compound, space group, case, functional, remark, result
clean Ru(0001), -, "reaction [C4H9N]H* + HfCp(NMe2)3 → [C4H9N]Hf(C5H5)(NMe2)2* + HNMe2 (HfCp(NMe2)3 = (cyclopentadienyl)tris(dimethylamido)hafnium) at a full inhibitor layer of butylamine (bound by BuNH2 → C4H10N* + ½ H2; 2.5 per nm²), 1.57 nm² periodic slab model", optB88-vdW//r2SCAN+rVV10, not checked against measurements; the separated products may be too high, reaction energy between isolated reactants and isolated products 0.10 eV
gas-phase dissociation c-C4H6F2⁺ → C4H6F⁺ (SMILES F[C]1CCC1) + F, -, "parent molecule: 1,1-difluorocyclobutane", ωB97M-V//ωB97X-D3(BJ), not checked against measurements, dissociation energy (T = 0 K) 2.14 eV
clean Cu(111), -, "C atom (in C4H13AlN; bonded to 3 H and C) of reacted AlH3(NEtMe2) (split into C4H13AlN (on Cu) and H (on Cu)), areal coverage of 1.14 per square nanometer", r2SCAN on r2SCAN+rVV10 geometries, other products may be lower, ground-state partial charge on C from Bader analysis 0.01 e
Si-O bond breaking by F⁻(aq) in SiO₂ modeled as a Si(OSiH₃)₂(OH)-OH cluster, -, "microsolvated by 3 extra waters, 1 mol/L etchant, associative route, not the most favorable path found", r2SCAN-D4/SMD//B3LYP-D4, this method missed its lab check, "ΔG‡(25 °C, largest rise from reactants or any earlier minimum) 74.7 kJ/mol"
wurtzite aluminum nitride, -, "lithium–vacancy complex (Li_Al–Va_N), ground-state configuration in each charge state", DFT-HSE06, not checked against measurements, "lowest principal value of the defect elastic dipole, q = -1, Fermi energy at the valence-band maximum (expansion positive) -6.6 eV; P2 (principal elastic dipole components ordered P1 ≤ P2 ≤ P3, positive = expansive), q = -1, EF = E_VBM 4.0 eV; highest elastic dipole principal value for the defect with charge -1, Fermi level at the top of the valence band (expansion positive) 6.6 eV"
InGaZnO4, P2/m, "vacancy of Zn next to interstitial H, with its cations ordered, net spin 1 μB at charge 0 and 0 μB at charge -1", HSE06 + one-dimensional multiphonon theory, "one charge is never the lowest (negative U); the carrier changes its orbital on the way; such values missed their lab check badly, and real capture can be far faster", "electron capture cross-section σn at 300 K via direct multiphonon emission, defect charge q = 0 before capture 5.3e-18 cm²; electron capture cross-section σn at 150 K via direct multiphonon emission, defect charge q = 0 before capture 1.4e-18 cm²; electron capture cross-section σn at 450 K via direct multiphonon emission, defect charge q = 0 before capture 1.3e-17 cm²; nonradiative electron capture coefficient at 300 K, direct multiphonon emission, for a center initially in charge state 0 1.2e-10 cm³/s; activation energy of the electron capture cross-section near 300 K, charge state 0 0.06 eV"
"Zr:HfO₂, tetragonal P42/nmc, 25% cation-site substitution, dopants ordered into adjacent cation planes in turn perpendicular to the polar-phase c axis", -, fully relaxed Hf₂₄Zr₈O₆₄ supercell, DFT-HSE06, -, pseudocubic short-axis length 5.062 Å; intermediate edge length of the pseudocubic cell 5.062 Å; longest pseudocubic lattice parameter 5.190 Å
gaseous tris(isopropylcyclopentadienyl)lanthanum (La(iPrCp)3), -, "C atom (bonded to H, 2 C and La; C-C 1.41 Å, C-La 2.83 Å; one of 6 alike), gas phase, single molecule", r2SCAN ΔSCF on r2SCAN+rVV10 geometries, "its lab check passed, but lacked some of these elements", "C 1s binding energy (referenced to the vacuum level, calibrated to one measured line) 289.29 eV; ΔEB(C 1s) relative to C bound to 4 H in CH₄(g) -1.55 eV; initial-state contribution to the C 1s core-level shift relative to C bonded to 4 H in gas-phase CH₄ 0.31 eV; screening term in ΔEB(C 1s) relative to C bound to 4 H in CH₄(g) -1.86 eV"
wet-etch step in which HF and H₃O⁺ in water jointly break the B-O bond of the B₂O₃ cluster model B(OH)₂-OB(OH)₂, -, "3 more waters included explicitly, 1 mol dm⁻³ etchant with its components already associated, proceeds associatively", r2SCAN-D4/SMD//B3LYP-D4, this method missed its lab check; the change with temperature is unreliable, log10 of the Eyring rate constant per bond (s⁻¹) at 80 °C and 1 M preassociated etchant 4.6
gaseous Ru(OAc)⁻, -, "quintet, anion of: (acetato)ruthenium", ωB97X-D3(BJ), -, smallest ruthenium–oxygen internuclear separation (central atom to ligand) 2.444 Å; maximum Ru–O distance (central atom to ligand) 2.451 Å; θ(O–Ru–O) 54 °
quartz (silicon dioxide), P3₂21, "boron–germanium complex (B_Si–Ge_Si), charge 0, spin 1/2, about C1 symmetry, nucleus: O with 1 Ge at 1.77 Å, with the most spin", DFT-HSE06, -, oxygen-17 hyperfine interaction tensor eigenvalue closest to zero 98.9 MHz; oxygen-17 hyperfine interaction tensor eigenvalue with the middle absolute value 102 MHz; oxygen-17 hyperfine interaction tensor eigenvalue farthest from zero -313 MHz; core-polarisation term of the isotropic ¹⁷O HFCC 117 MHz
"h-BN-like GaN with 45.8% Sc substitution on the cation sublattice, layers constrained to be planar", -, "fully relaxed, single Ga₂₆Sc₂₂N₄₈ SQS", DFT-r2SCAN, not checked against measurements, energy referenced to the wurtzite polymorph 119.9 meV per formula unit